First-principles data

Within DFT (r2SCAN), V_Sn (q = 0) in Fe3Sn (space group Fm-3m, no. 225) (supercell size: 32 atoms, chemical potential limit: Sn-rich) (remark: doubtful: it includes the strain energy of another functional's geometry) is found to have a formation energy of -1.44 eV.

V_S (q = 0) in Bi2O2S (space group I4/mmm, no. 139) (25-site supercell, all Δμ = 0 relative to the elemental phases) was studied in MACE-MPA-0+D3(BJ) (machine-learned potential), where its formation energy equals 2.49 eV.

V_N (q = 0) (site 1 of 2) in BN (space group P-6m2, no. 187) (supercell size: 48 atoms, chemical potential limit: N-rich) was studied in DFT (r2SCAN) (remark: doubtful: it includes the strain energy of another functional's geometry), where its formation energy equals 8.29 eV.

O_i (q = 0) in hexagonal-diamond Ge (biaxially strained by +1.2% in the (0001) plane, supercell of 36 atoms, pure-element chemical potentials) was studied in MACE-MPA-0 (machine-learned potential), where its formation energy equals -1.39 eV.

A neutral Al vacancy (next to 3 As and 1 P) in Al2PAs (space group R3m) (52-atom cell, from the pure elements) was studied in DFT-PBEsol (remark: doubtful: it includes the strain energy of another functional's geometry), where its formation energy equals 3.90 eV.

V_S (q = 0) in antifluorite Na2S (space group Fm-3m, no. 225) (supercell size: 48 atoms, chemical potential limit: S-rich) was studied in DFT-PBEsol, where its formation energy equals 4.02 eV.

Within PBE+D3, P_Al (q = 0) (next to 1 As and 3 P) in Al3PAs2 (space group P3m1, no. 156) (+1.2% biaxial strain in the (0001) plane (cubic {111}), 24-atom supercell, referenced to the pure elements) (remark: doubtful: it includes the strain energy of another functional's geometry) is found to have a formation energy of 2.63 eV.

V_Se (q = 0) in Pb2SSe (space group R-3m, no. 166) (28-site supercell, all Δμ = 0 relative to the elemental phases) was studied in DFT (r2SCAN) (remark: doubtful: it includes the strain energy of another functional's geometry), where its formation energy equals 2.68 eV.

Within DFT-PBEsol, O_i (q = 0) in FeNi3B4 (space group Pm, no. 6) (32-site supercell, all Δμ = 0 relative to the elemental phases) is found to have a formation energy of 2.22 eV.

Within r²SCAN+D4, V_Sb (q = 0) in BSbO4 (space group I-4, no. 82) (24-site supercell, all Δμ = 0 relative to the elemental phases) (remark: doubtful: it includes the strain energy of another functional's geometry) is found to have a formation energy of 10.97 eV.

Within DFT-PBEsol, Ga_Al (q = 0) (site 3 of 3) in InGa2Al3N6 (space group P3m1, no. 156) (36-site supercell, all Δμ = 0 relative to the elemental phases) is found to have a formation energy of 1.75 eV.

V_Pt (q = 0) (next to 5 Mo and 7 Pt) in WMo2Pt6 (space group C2/m, no. 12) (27-site supercell, all Δμ = 0 relative to the elemental phases) was studied in DFT-PBEsol, where its formation energy equals 2.56 eV.

Within PET-OMat-S (machine-learned potential), a neutral H interstitial in alpha-cristobalite SiO2 (space group P41212) (24-atom cell, Si-rich) is found to have a formation energy of 2.44 eV.

Within DFT (LDA), a neutral Se vacancy (site 6 of 7) in NbW3SSe7 (space group P3m1) (36-atom cell, from the pure elements) (remark: doubtful: it includes the strain energy of another functional's geometry) is found to have a formation energy of 3.46 eV.

Ir_Si (q = 0) (5-fold site) in LaIrSi3 (space group I4mm, no. 107) (25-site supercell, all Δμ = 0 relative to the elemental phases) was studied in PET-OMat-S (machine-learned potential), where its formation energy equals -0.12 eV.

Y_Sn (q = 0) in AuCu3-type YSn3 (space group Pm-3m, no. 221) (supercell size: 32 atoms, chemical potential limit: Y-rich) was studied in DFT-PBE (remark: doubtful: it includes the strain energy of another functional's geometry), where its formation energy equals -1.21 eV.

A neutral O interstitial in NbSiC2 (space group P63mc) (32-atom cell, from the pure elements) was studied in BLYP (remark: doubtful: it includes the strain energy of another functional's geometry), where its formation energy equals -1.20 eV.

Within SevenNet-l3i5+D3(BJ) (machine-learned potential), V_S (q = 0) (site 3 of 3) in W2Mo2S3Se5 (space group P3m1, no. 156) (36-site supercell, all Δμ = 0 relative to the elemental phases) is found to have a formation energy of 3.20 eV.

Within DFT (r2SCAN), a neutral H interstitial in Ti8Si7Ge (space group C2/m) (32-atom cell, from the pure elements) (remark: doubtful: it includes the strain energy of another functional's geometry) is found to have a formation energy of 0.70 eV.

Al_Ga (q = 0) in GaAlN2 (space group P3m1, no. 156) (biaxially strained by +0.5% in the (0001) plane, supercell of 36 atoms, pure-element chemical potentials) was studied in DFT-PBEsol, where its formation energy equals -1.79 eV.

Zr_Pb (q = 0) in Pb2ZrTiO6 (space group Pmm2, no. 25) (30-site supercell, all Δμ = 0 relative to the elemental phases) was studied in AM05 (remark: doubtful: it includes the strain energy of another functional's geometry), where its formation energy equals -1.89 eV.

V_N (q = 0) (site 1 of 6) in HfZrN2 (space group Pm, no. 6) (24-site supercell, all Δμ = 0 relative to the elemental phases) was studied in DFT-PBEsol, where its formation energy equals 3.38 eV.

V_N (q = 0) in B1 HfN (supercell size: 32 atoms, chemical potential limit: Hf-rich) was studied in PET-OMAD-S (machine-learned potential), where its formation energy equals -0.62 eV.

Within PET-OMat-S+D3(BJ) (machine-learned potential), a neutral Cu vacancy in gamma-CuI (space group F-43m) (32-atom cell, I-rich) is found to have a formation energy of -1.33 eV.

V_P (q = 0) in GaAlPSb (space group R3m, no. 160) (28-site supercell, all Δμ = 0 relative to the elemental phases) was studied in DFT-PBE, where its formation energy equals 2.55 eV.

Within PET-OMat-S (machine-learned potential), Cu_Co (q = 0) in CoNiCu (space group P3m1, no. 156) (27-site supercell, all Δμ = 0 relative to the elemental phases) is found to have a formation energy of 0.06 eV.

Within DFT-PBE, Mn_i (q = 0) in In2Mn2O7 (space group Fd-3m, no. 227) (44-site supercell, all Δμ = 0 relative to the elemental phases) is found to have a formation energy of 2.35 eV.

Within DFT-PBEsol, V_Ni (q = 0) in Co3NiSi4 (space group R3, no. 146) (32-site supercell, all Δμ = 0 relative to the elemental phases) is found to have a formation energy of 1.28 eV.

V_Ga (q = 0) in GaAl3O6 (space group R3, no. 146) (40-site supercell, all Δμ = 0 relative to the elemental phases) was studied in MACE-MPA-0 (machine-learned potential), where its formation energy equals 8.76 eV.

V_Ga (q = 0) (site 2 of 2) in γ-GaSe (space group R3m, no. 160) (-1% biaxial (0001) strain, 28-atom supercell, Ga-rich conditions) was studied in DFT (LDA) (remark: doubtful: it includes the strain energy of another functional's geometry), where its formation energy equals 2.44 eV.

Within DFT (LDA), Ta_Hf (q = 0) (next to 4 Hf and 10 Si) in Hf3TaSi8 (space group C222, no. 21) (24-site supercell, all Δμ = 0 relative to the elemental phases) (remark: doubtful: it includes the strain energy of another functional's geometry) is found to have a formation energy of 0.42 eV.

A neutral S vacancy (site 1 of 3) in Sn2S3Te (space group P3m1) (24-atom cell, from the pure elements) was studied in PET-OMAD-S (machine-learned potential) (remark: doubtful: it includes the strain energy of another functional's geometry), where its formation energy equals 1.62 eV.